Computed values

When ZnRu₄Mo₃ (R3̄m, rhombohedral) is calculated with N12, the average DOS within approximately ±0.2 eV of the Fermi level is 1.117 states/eV per atom.
When Ti₆Ge₂Ta (P6̄2m, hexagonal) is calculated with GGA-PBEsol (remark: without LO-TO splitting), the highest-frequency Γ mode without LO–TO splitting is 288 cm^-1.